Calculated properties

| formula | symmetry | method | average electron effective mass [m₀] |
|---|---|---|---|
| AlLuH6 | R-3m | optPBE-vdW | 0.29 |